## amorphous SiO₂ with 4.1 OH/nm², tetrakis(dimethylamido)hafnium adsorbed on a full inhibitor layer of butylphosphonic acid (bound by BuPO3H2 + OH* → PC4H10O3* + H2O; 3.4 per nm²), A = 1.45 nm², P = 10 Pa
transition-state theory on HSE06-D3(BJ)//r2SCAN+rVV10 results
remark: not checked against measurements; one patch of a glass that a learned potential made; the slab has a lower form; with estimated vibrations
log10 of the equilibrium fractional coverage by the intact molecule, ignoring reactions (250 °C): -9.2

## amorphous Al2O3 with 7.2 OH per nm², bis(tert-butylimido)bis(dimethylamido)molybdenum adsorbed on a full inhibitor layer of butylphosphonic acid (bound by BuPO3H2 + OH* → PC4H10O3* + H2O; 5.4 per nm²), less one molecule per cell,, 1.11 nm² cell, gas at 10 Pa
transition-state theory on ωB97M-V//r2SCAN+rVV10 results
remark: not checked against measurements; crowded by its periodic images; one patch of a glass that a learned potential made; the reference layer relaxed to a lower form; the slab has a lower form; with estimated vibrations
log10 of the equilibrium fractional coverage by the intact molecule, ignoring reactions (250 °C): -6.4

## bare molybdenum(110), MoO2Cl2 adsorbed on a full inhibitor layer of (dimethylamino)trimethylsilane (bound by SiMe3(NMe2) → SiC5H14N* + ½ H2; 2.0 per nm²), less one molecule per cell,, A = 1.54 nm², P = 10 Pa
transition-state theory on optB88-vdW//r2SCAN+rVV10 results
remark: not checked against measurements; with estimated vibrations
log10 of the equilibrium fractional coverage by the intact molecule, ignoring reactions (400 °C): 0.0

## Si(100)-(2×1):H with one H per dimer atom, SiH3(NSi2H6) adsorbed, A = 1.18 nm², P = 10 Pa
transition-state theory on HSE06-D3(BJ)//r2SCAN+rVV10 results
remark: not checked against measurements
log10 of the equilibrium fractional coverage by the intact molecule, ignoring reactions (250 °C): -7.5

## bare ruthenium(0001), (cyclopentadienyl)tris(dimethylamido)hafnium adsorbed on a full inhibitor layer of butylamine (bound by BuNH2 → C4H10N* + ½ H2; 2.5 per nm²), less one molecule per cell,, A = 1.57 nm², P = 10 Pa
transition-state theory on r2SCAN+rVV10 results
remark: not checked against measurements; with estimated vibrations
log10 of the equilibrium fractional coverage by the intact molecule, ignoring reactions (250 °C): -0.2

## amorphous TiO₂ with 4.1 OH/nm², (2,4-dimethylpentadienyl)(ethylcyclopentadienyl)ruthenium adsorbed, A = 1.46 nm², P = 10 Pa
transition-state theory on HSE06-D3(BJ)//r2SCAN+rVV10 results
remark: not checked against measurements; one patch of a glass that a learned potential made
log10 of the equilibrium fractional coverage by the intact molecule, ignoring reactions (250 °C): 0.0

## pristine (100) surface of TiN, MoCl5 adsorbed on a full inhibitor layer of butanal (bound by butanal → C4H7O* + ½ H2; 5.6 per nm²), less one molecule per cell,, A = 1.78 nm², P = 10 Pa
transition-state theory on r2SCAN+rVV10 results
remark: not checked against measurements; its electronic state is in doubt; the adsorbed precursor is ionized, so this holds only at about one per cell; with estimated vibrations
log10 of the equilibrium fractional coverage by the intact molecule, ignoring reactions (400 °C): -0.5

## amorphous HfO₂ with 6.7 OH/nm², tricarbonyl(trimethylenemethane)ruthenium adsorbed on a full inhibitor layer of acetylacetone (enol) (bound by Hacac + OH* → C5H7O2* + H2O; 3.3 per nm²), A = 1.19 nm², P = 10 Pa
transition-state theory on optB88-vdW//r2SCAN+rVV10 results
remark: not checked against measurements; one patch of a glass that a learned potential made; with estimated vibrations
log10 of the equilibrium fractional coverage by the intact molecule, ignoring reactions (250 °C): -7.5

## bare tungsten(110), MoOF4 adsorbed on a full inhibitor layer of butanethiol (bound by BuSH → C4H9* + S* + ½ H2; 2.7 per nm²), less one molecule per cell,, A = 1.48 nm², P = 10 Pa
transition-state theory on rev-vdW-DF2//r2SCAN+rVV10 results
remark: not checked against measurements; with estimated vibrations
log10 of the equilibrium fractional coverage by the intact molecule, ignoring reactions (400 °C): 0.0

## pristine (110) surface of NiAl, tetrakis(dimethylamido)hafnium adsorbed on a full inhibitor layer of aniline (bound by aniline → C6H6N* + ½ H2; 4.3 per nm²), A = 0.92 nm², P = 10 Pa
transition-state theory on rev-vdW-DF2//r2SCAN+rVV10 results
remark: not checked against measurements; with estimated vibrations
log10 of the equilibrium fractional coverage by the intact molecule, ignoring reactions (250 °C): -9.6

## amorphous MoO₃ surface bearing 4.1 OH groups per square nanometer, a model of the native oxide on Mo metal, MoO2Cl2 adsorbed on a full inhibitor layer of 3-hexyne (bound by hexyne + H* → C6H11*; 2.7 per nm²), A = 1.46 nm², P = 10 Pa
transition-state theory on r2SCAN+rVV10 results
remark: not checked against measurements; one patch of a glass that a learned potential made; with estimated vibrations
log10 of the equilibrium fractional coverage by the intact molecule, ignoring reactions (400 °C): -8.9

## bare copper(111), bis(ethylcyclopentadienyl)ruthenium adsorbed on a full inhibitor layer of aniline (bound by aniline → C6H6N* + ½ H2; 5.4 per nm²), less one molecule per cell,, A = 1.48 nm², P = 10 Pa
transition-state theory on r2SCAN+rVV10 results
remark: not checked against measurements; with estimated vibrations
log10 of the equilibrium fractional coverage by the intact molecule, ignoring reactions (250 °C): -8.7

## hydroxylated m-ZrO₂(1̄11) slab carrying 4.5 bridging OH per nm², tetrakis(dimethylamido)zirconium adsorbed, A = 1.33 nm², P = 10 Pa
transition-state theory on HSE06-D3(BJ)//r2SCAN+rVV10 results
remark: not checked against measurements; includes a rearrangement of the surface
log10 of the equilibrium fractional coverage by the intact molecule, ignoring reactions (250 °C): 0.0

## amorphous Si₃N₄, surface groups: 4.3 NH₂/nm² + 4.3 NH/nm², MoCl5 adsorbed on a full inhibitor layer of 1,2-ethanedithiol (bound by ethanedithiol + NH2* → C2H5S2* + NH3; 3.4 per nm²), A = 1.16 nm², P = 10 Pa
transition-state theory on rev-vdW-DF2//r2SCAN+rVV10 results
remark: not checked against measurements; one patch of a glass that a learned potential made; the reference layer relaxed to a lower form; the slab has a lower form; with estimated vibrations
log10 of the equilibrium fractional coverage by the intact molecule, ignoring reactions (400 °C): -6.5

## Cu native-oxide surrogate, Cu₂O(100) with 5.6 bridging OH per square nanometer, bis(ethylcyclopentadienyl)ruthenium adsorbed on a full inhibitor layer of ethanol (bound by EtOH + OH* → C2H5O* + H2O; 5.6 per nm²), A = 1.43 nm², P = 10 Pa
transition-state theory on optB88-vdW//r2SCAN+rVV10 results
remark: not checked against measurements; with estimated vibrations
log10 of the equilibrium fractional coverage by the intact molecule, ignoring reactions (250 °C): -7.7